HSE06 run on RbNdTa2O7 (P4/mmm), free carriers (electrons) finished: thermoelectric power (TEP) at 600 K with doping of 1e+18 per cubic centimetre = -534 μV K⁻¹, thermoelectric power (TEP) at 600 K with doping of 1e+19 per cubic centimetre = -336 μV K⁻¹, thermoelectric power (TEP) at 600 K with doping of 1e+20 per cubic centimetre = -147 μV K⁻¹, thermoelectric power (TEP) at 600 K with doping of 1e+21 per cubic centimetre = -39 μV K⁻¹